r2SCAN with semicore states run on amorphous Ga-Zn-O with Ga:Zn = 5:1, O atom (bonded to 2 Ga and 1 Zn at 1.78 to 1.97 Å), defect-free, quenched sample 3 (remark: such values missed their lab check; a learned potential made the glass) finished: ¹⁷O QCC (C_Q) = 5.69 MHz
LAK on r2SCAN geometries run on amorphous In-Zn-O with In:Zn = 2:1, O atom (bonded to 4 In at 2.17 to 2.23 Å), defect-free, quenched sample 3 (remark: such values missed their lab check; a learned potential made the glass; the sign means little, as η is near 1) finished: ¹⁷O QCC (C_Q) = 2.21 MHz
LAK on r2SCAN geometries run on amorphous In-Zn-O with In:Zn = 1:2, O atom (bonded to 3 In and 1 Zn; to 2 In and 1 Zn without the defect; 2.41 Å from the defect) at an O vacancy holding two H (charge +2; as one H on metal and a hydroxyl; the missing O was bonded to 2 In and 1 Zn; nearest metals Zn at 1.9 Å, In at 2.0 Å, In at 2.0 Å, In at 3.2 Å and Zn at 3.9 Å) (remark: such values missed their lab check; a learned potential made the glass) finished: ¹⁷O QCC (C_Q) = -3.86 MHz
HSE06 on r2SCAN geometries run on amorphous In-Ga-Zn oxide (In:Ga:Zn = 1:4:1), O atom (bonded to 1 In and 3 Ga; to 1 In and 2 Ga without the defect; 3.20 Å from the defect) at an O vacancy holding two H (charge +2; as one H on metal and a hydroxyl; the missing O was bonded to 2 Ga and 1 Zn; nearest metals Ga at 1.8 Å, Ga at 1.9 Å, Zn at 2.6 Å, Ga at 2.9 Å and Ga at 3.7 Å) (remark: such values missed their lab check; a learned potential made the glass) finished: ¹⁷O QCC (C_Q) = 3.44 MHz
LAK on r2SCAN geometries run on amorphous Ga-Zn-O with Ga:Zn = 1:1, O atom (neighbours Ga at 1.83 Å (which has 4 O), Ga at 1.87 Å (4 O), Ga at 2.18 Å (6 O); 2.01 Å from the defect) at an O vacancy (charge +2; the missing O was bonded to 2 Ga and 1 Zn; nearest metals Zn at 1.6 Å, Ga at 2.2 Å, Ga at 2.6 Å, Zn at 3.2 Å and Ga at 3.3 Å) (remark: such values missed their lab check; a learned potential made the glass; includes a lasting rearrangement of the glass) finished: ¹⁷O QCC (C_Q) = 4.53 MHz, η (EFG) = 0.77
LAK on r2SCAN geometries run on amorphous In2O3, O atom (bonded to 3 In; 2.95 Å from the defect) at interstitial H (charge -1; as a hydroxyl; nearest metals In at 2.5 Å, In at 2.6 Å, In at 2.8 Å, In at 2.9 Å and In at 3.0 Å) (remark: such values missed their lab check; a learned potential made the glass; it may ionize in a larger cell; metals trap two of the electrons, and in HSE06 such forms are almost never as stable as charge +1; includes a lasting rearrangement of the glass; the sign means little, as η is near 1) finished: ¹⁷O QCC (C_Q) = 3.25 MHz
r2SCAN meta-GGA run on amorphous indium gallium zinc oxide with an atomic ratio of In:Ga:Zn = 2:3:1, O atom (bonded to 3 Ga; 3.03 Å from the defect) at an O vacancy with one H 2.5 Å away (charge -1; as H on metal; the missing O was bonded to 2 Ga and 1 Zn; the metals nearest to the vacant site are Ga at 1.4 Å, Zn at 1.6 Å, Ga at 2.9 Å, Ga at 3.4 Å and Zn at 3.4 Å) (remark: such values missed their lab check; a learned potential made the glass; metals trap two of the electrons, and in HSE06 such forms are almost never as stable as charge +1) finished: ¹⁷O QCC (C_Q) = 4.24 MHz, η (EFG) = 0.42
LAK on r2SCAN geometries run on amorphous indium gallium zinc oxide with an atomic ratio of In:Ga:Zn = 3:2:1, O atom (bonded to 3 In; 2.84 Å from the defect) at interstitial H (charge -1; as a hydroxyl; nearest metals Ga at 2.3 Å, In at 2.3 Å, In at 2.6 Å, In at 2.9 Å and Ga at 2.9 Å) (remark: such values missed their lab check; a learned potential made the glass; it may ionize in a larger cell; metals trap two of the electrons, and in HSE06 such forms are almost never as stable as charge +1) finished: ¹⁷O QCC (C_Q) = 5.06 MHz
LAK on r2SCAN geometries run on amorphous In-Zn oxide (In:Zn = 1:1), O atom (bonded to 1 In and 3 Zn at 1.90 to 2.13 Å), defect-free, quenched sample 7 (remark: such values missed their lab check; a learned potential made the glass; the sign means little, as η is near 1) finished: ¹⁷O QCC (C_Q) = 0.97 MHz
LAK on r2SCAN geometries run on amorphous In-Zn-O with In:Zn = 1:3, O atom (bonded to 1 In and 2 Zn at 1.93 to 2.09 Å), defect-free, quenched sample 7 (remark: such values missed their lab check; a learned potential made the glass) finished: ¹⁷O QCC (C_Q) = -3.31 MHz
HSE06 on r2SCAN geometries run on amorphous Ga2O3, O atom (bonded to 3 Ga; 3.89 Å from the defect) at an O vacancy (charge 0; the missing O was bonded to 3 Ga; nearest metals Ga at 1.4 Å, Ga at 1.8 Å, Ga at 2.2 Å, Ga at 2.8 Å and Ga at 3.0 Å) (remark: such values missed their lab check; a learned potential made the glass) finished: ¹⁷O QCC (C_Q) = 5.41 MHz
r2SCAN with semicore states run on amorphous Ga-Zn-O with Ga:Zn = 1:5, O atom (bonded to 2 Ga and 2 Zn at 1.82 to 2.50 Å), defect-free, quenched sample 7 (remark: such values missed their lab check; a learned potential made the glass; the sign means little, as η is near 1) finished: ¹⁷O QCC (C_Q) = -3.43 MHz